Within r²SCAN+rVV10 shifted to the HSE06 gap, C6H7NS (P-1) is found to have an index of refraction at 589 nm along a principal axis tilted 30° from b of 1.75, a refractive index at 589 nm for light polarized at 24° to a of 2.06 and an index of refraction at 589 nm for light polarized 35° from the c-axis of 2.27. Within r²SCAN+U shifted to the HSE06 gap, monoclinic Mg₃FeAl₁₂Si₄O₃₆B₄ (Pm) is found to have a refractive index at 589 nm approximately along c* of 1.60, a nb(589 nm) of 1.62 and a refractive index at 589 nm for light polarized at 3° to a of 1.63.